{"compound": "NaCaP", "space_group": "F-43m", "method": "LDA", "remark": "doubtful", "hole mass (harmonic mean over directions) [m_e]": 3.506}
{"compound": "Fr3CsBrCl3", "space_group": "Amm2", "method": "mBEEF", "median energy of the optical transitions [eV]": 11.53}
{"compound": "C2H9N4O4P", "space_group": "Cc", "system": "at 2 GPa", "method": "HSE06+BSE", "binding energy of the lowest direct exciton [eV]": 2.517, "energy of the lowest bright exciton [eV]": 5.010, "refractive index at 589 nm with excitons": 1.766}
{"compound": "ScBi3Ru2O9", "space_group": "C2/m", "system": "at 20 GPa", "method": "SCAN+rVV10", "magnetic moment [μB per atom]": 0.15}
{"compound": "Ca2B2SiO7", "space_group": "P-421m", "method": "PBEsol", "remark": "doubtful", "hole mass (harmonic mean over directions) [m_e]": 4.403}
{"compound": "Ba4PdCuZn2", "space_group": "P-6m2", "method": "BEEF-vdW", "density of states within about 0.2 eV of the Fermi level [states/eV per atom]": 0.904}
{"compound": "Mn4Ni3Al", "space_group": "Immm", "method": "MACE-MPA-0 (machine-learned potential)", "remark": "doubtful: it relaxed to a cell whose proportions differ from the given one's by over 8%", "shear modulus (Hill average) [GPa]": 62.18, "Young's modulus (Hill average) [GPa]": 155.1, "Poisson's ratio (Hill average)": 0.247, "longitudinal speed of sound in a polycrystal [km/s]": 4.944, "transverse speed of sound in a polycrystal [km/s]": 2.865, "elastic Debye temperature [K]": 418.4}
{"compound": "CdHgGe2P3As", "space_group": "P1", "method": "PBEsol", "formation energy [eV per atom]": -0.03}
{"compound": "InGaB2As4", "space_group": "Cm", "system": "at 10 GPa", "method": "r2SCAN", "median energy of the optical transitions [eV]": 4.647}
{"compound": "MoTlF6", "space_group": "Fm-3m", "method": "LDA", "density of states within about 0.2 eV of the Fermi level [states/eV per atom]": 1.037, "spin polarisation near the Fermi level [%]": 99.75, "largest spin moment on one atom [μB]": 0.783}
{"compound": "In2SeS", "space_group": "P-6m2", "system": "+2% biaxial strain in the (0001) plane", "method": "SevenNet-l3i5+D3(BJ) (machine-learned potential)", "energy relative to the unstrained cell [meV/atom]": 6.206, "mean in-plane stress, positive in tension [GPa]": 1.714}
{"compound": "Ti3V2", "space_group": "R-3m", "method": "PBEsol", "density of states within about 0.2 eV of the Fermi level [states/eV per atom]": 1.578}